Task: estimate the binary-encounter-Bethe (BEB) theory on G0W0 levels//ωB97X-D3(BJ) result for gaseous GaH(NMe2) (name: (dimethylamido)hydridogallium) (remark: this method missed its lab check).
Answer: σ$_{max}$ (total electron-impact ionization) 12.5 Å²

Task: estimate the binary-encounter-Bethe (BEB) theory on G0W0 levels//ωB97X-D3(BJ) result for gaseous PtO3 (name: platinum trioxide) (remark: not checked against measurements).
Answer: σ$_{max}$ (total electron-impact ionization) 9.39 Å² and electron energy at the peak of the ionisation cross section 96 eV

Q: What does binary-encounter-Bethe (BEB) theory on G0W0 levels//ωB97X-D3(BJ) give for gaseous SnClBr3 (name: tribromochlorotin) (remark: this method missed its lab check)?
A: The σ$_{max}$ (total electron-impact ionization) is 19.1 Å².

Task: estimate the binary-encounter-Bethe (BEB) theory on Hartree-Fock orbitals with an ωB97M-V threshold result for gaseous BCl3(thf) (name: trichloro(tetrahydrofuran)boron) (remark: this method missed its lab check).
Answer: σ$_{max}$ (total electron-impact ionization) 21.6 Å²

Q: What does binary-encounter-Bethe (BEB) theory on Hartree-Fock orbitals with an ωB97M-V threshold give for gaseous ZnH(NH2) (name: amidohydridozinc) (remark: this method missed its lab check)?
A: The σ$_{max}$ (total electron-impact ionization) is 6.03 Å².

Task: estimate the binary-encounter-Bethe (BEB) theory on G0W0 levels//ωB97X-D3(BJ) result for gaseous WO2(OiPr)2 (name: diisopropoxodioxotungsten) (remark: not checked against measurements).
Answer: σ$_{max}$ (total electron-impact ionization) 28.0 Å² and electron energy at the peak of the ionisation cross section 82 eV

Q: What does binary-encounter-Bethe (BEB) theory on G0W0 levels//ωB97X-D3(BJ) give for gaseous SiCl2(OMe) (name: dichloro(methoxo)silicon) (remark: this method missed its lab check)?
A: The σ$_{max}$ (total electron-impact ionization) is 14.2 Å².

Task: estimate the binary-encounter-Bethe (BEB) theory on G0W0 levels//ωB97X-D3(BJ) result for gaseous SbH2(NEt2) (name: (diethylamido)dihydridoantimony) (remark: this method missed its lab check).
Answer: σ$_{max}$ (total electron-impact ionization) 20.1 Å²

Task: estimate the binary-encounter-Bethe (BEB) theory on G0W0 levels//ωB97X-D3(BJ) result for gaseous SnF4(py) (name: tetrafluoro(pyridine)tin) (remark: this method missed its lab check).
Answer: σ$_{max}$ (total electron-impact ionization) 19.6 Å²

Q: What does binary-encounter-Bethe (BEB) theory on G0W0 levels//ωB97X-D3(BJ) give for gaseous SiF2(OH) (name: difluoro(hydroxo)silicon) (remark: this method missed its lab check)?
A: The σ$_{max}$ (total electron-impact ionization) is 6.71 Å².

Q: What does binary-encounter-Bethe (BEB) theory on Hartree-Fock orbitals with an ωB97M-V threshold give for gaseous SiH2(SMe2) (name: (dimethyl sulfide)dihydridosilicon) (remark: this method missed its lab check)?
A: The σ$_{max}$ (total electron-impact ionization) is 14.0 Å².

Q: What does binary-encounter-Bethe (BEB) theory on G0W0 levels//ωB97X-D3(BJ) give for gaseous NbCl5(thf) (name: pentachloro(tetrahydrofuran)niobium) (remark: not checked against measurements)?
A: The σ$_{max}$ (total electron-impact ionization) is 34.5 Å² and the electron energy at the peak of the ionisation cross section is 72 eV.

Q: What does binary-encounter-Bethe (BEB) theory on G0W0 levels//ωB97X-D3(BJ) give for gaseous Zn(OMe)2 (name: dimethoxozinc) (remark: this method missed its lab check)?
A: The σ$_{max}$ (total electron-impact ionization) is 12.5 Å².

Task: estimate the binary-encounter-Bethe (BEB) theory on G0W0 levels//ωB97X-D3(BJ) result for gaseous HfCl4(NH3) (name: amminetetrachlorohafnium) (remark: not checked against measurements).
Answer: σ$_{max}$ (total electron-impact ionization) 20.9 Å² and electron energy at the peak of the ionisation cross section 70 eV

Q: What does binary-encounter-Bethe (BEB) theory on Hartree-Fock orbitals with an ωB97M-V threshold give for gaseous Ge(hmds) (name: (bis(trimethylsilyl)amido)germanium) (remark: this method missed its lab check)?
A: The σ$_{max}$ (total electron-impact ionization) is 29.1 Å².

Q: What does binary-encounter-Bethe (BEB) theory on G0W0 levels//ωB97X-D3(BJ) give for gaseous SiFBr2 (name: dibromofluorosilyl radical) (remark: this method missed its lab check)?
A: The σ$_{max}$ (total electron-impact ionization) is 12.0 Å².

Q: What does binary-encounter-Bethe (BEB) theory on G0W0 levels//ωB97X-D3(BJ) give for gaseous AuBr3 (name: gold tribromide) (remark: not checked against measurements)?
A: The σ$_{max}$ (total electron-impact ionization) is 18.5 Å² and the electron energy at the peak of the ionisation cross section is 65 eV.

Task: estimate the binary-encounter-Bethe (BEB) theory on Hartree-Fock orbitals with an ωB97M-V threshold result for gaseous ScF (name: scandium monofluoride) (remark: not checked against measurements; its ionization threshold is unsure; spin-contaminated).
Answer: σ$_{max}$ (total electron-impact ionization) 5.90 Å² and electron energy at the peak of the ionisation cross section 58 eV